First-principles data

Formula, Symmetry, Case, measured, Functional, Remark, Result
Cd4SeS3, Amm2, -, -, PET-OMAD-S (machine-learned potential), -, bulk modulus 58 GPa
Bi-I, -, "substitutional As atom, 1 in every 32 substituted", -, DFT-PBEsol, doubtful, density of states within about 0.4 eV of the Fermi level 0.244 states/eV per atom
ScNbSi, P4/nmm, "(100) surface, 9.6 Å film", -, DFT (r2SCAN), -, work function 3.73 eV
In₄PAs₃(112̄0), R3̄m, 4.0 Å thin film, -, DFT (LDA), -, theoretical band gap 0.00 eV
MoWTa₄, P4/mmm, -, -, r2SCAN+SOC, -, formation energy -0.12 eV per atom
Fe₄Mn₈Y, Immm, -, -, DFT-PBEsol, doubtful, density of states within about 0.4 eV of the Fermi level 1.323 states/eV per atom; spin polarisation near the Fermi level 3.60 %; largest spin moment on one atom 1.243 μB
CsCl-type RuSi, -, "As dopant on a Ru site, 1 in every 16 substituted", -, TASK, -, density of states within about 0.4 eV of the Fermi level 0.191 states/eV per atom
Ni2Si, P4/nmm, "(100) surface, 15.3 Å film", -, r2SCAN+rVV10, -, density of states within about 0.2 eV of the Fermi level 0.279 states/eV per atom
Y2Pt3ZnGa4, C222, "Au substituting for Pt (4-fold site), 1 in 9", -, optB88-vdW, doubtful: it includes the strain energy of another functional's geometry, substitution energy 0.75 eV
MoWS₂Se₂, C2/m, "two-dimensional structure, 2-layer", -, r2SCAN+D3(BJ), -, electron affinity 4.44 eV
RbIO3, Pmn21, "(100) surface, 12.6 Å film", -, hybrid DFT (HSE06), -, mean distance to the nearest neighbour 2.027 Å; distance between the film's outermost nuclei 11.60 Å; shortest distance between two atoms 1.787 Å
RuNb₃, Pm3̄n, "neutral C interstitial defect, 32-site supercell, μ_Ru at the Ru-rich limit", -, r2SCAN+SOC, doubtful: it includes the strain energy of another functional's geometry, formation energy 0.99 eV
Sn₂CoTa₆, P31m, -, -, TASK, -, density of states within about 0.4 eV of the Fermi level 0.503 states/eV per atom
SmCa₄B₃O₁₀, Cm, "neutral B-site vacancy (site 1 of 2), supercell size: 36 atoms, reference: pure elements", -, MACE-MPA-0 (machine-learned potential), -, formation energy 8.31 eV
AlTlFr₂F₆(110), Fm3̄m, 6.4 Å thin film, -, r2SCAN+D3(BJ), -, surface energy 0.34 J/m²
Bi₂MgO₆(001), P4₂/mnm, 19.6 Å thin film, "Bi2MgO6 (P42/mnm): band gap = 1.8 eV (approximate, n-type conducting)", MVS, -, theoretical smallest direct gap 0.943 eV
GaRhLa, P4/nmm, "neutral La-site vacancy, supercell size: 24 atoms, reference: pure elements", -, DFT-PBEsol, -, formation energy 3.06 eV
Sc₂PAs(112̄0), R3̄m, 3.8 Å thin film, -, r2SCAN+D3(BJ)+SOC, -, theoretical band gap 1.04 eV
VTiN, Cmmm, -, -, vdW-DF-cx, doubtful: it includes the strain energy of another functional's geometry, energy of mixing from Ti2N and V2N in the P42/mnm structure -3.221 meV/atom
Bi₂ZnLa₆(101̄0), P6̄2m, 7.5 Å thin film, -, r2SCAN+D3(BJ), -, density of states within about 0.2 eV of the Fermi level 1.633 states/eV per atom
Pb₂SrTe₂Se, C2, -, -, DFT-PBEsol, -, energy of mixing from SrPb2Te3 and SrPb2Se3 in the Immm structure 13.33 meV/atom
CaAg2Al2, P4/nmm, -, -, hybrid DFT (HSE06), -, density of states within about 0.4 eV of the Fermi level 0.421 states/eV per atom
Ga₂Cu₃Pd₄, -, "thin (101̄0)-oriented layer, ~7 Å thick, indexed on the ordered crystal's axes, outermost Cu replaced by Ag", -, HISS, -, work function 4.25 eV
TiCsTeSe, Cc, -, -, SCAN+rVV10, doubtful, hole mass (harmonic mean over directions) 3.979 m_e